Calculated properties

* a-HfO2 (6.7 OH/nm²), reaction Ru(tmm)(CO)3 → Ru(tmm)(CO)2* + CO (Ru(tmm)(CO)3 = tricarbonyl(trimethylenemethane)ruthenium) at a full inhibitor layer of acetic acid (bound by AcOH + OH* → C2H3O2* + H2O; 6.7 per nm²), less one molecule per cell,, lateral cell area 1.19 nm², under 10 Pa of gas: transition-state theory on HSE06-D3(BJ)//r²SCAN+rVV10 (remark: not checked against measurements; a surface atom is drawn up, over an unknown barrier; from a constrained structure, not a true saddle; one patch of a glass that a learned potential made; with estimated vibrations) decadic logarithm of the rate coefficient in s⁻¹ for reaction out of the adsorbed state at 250 °C -35.7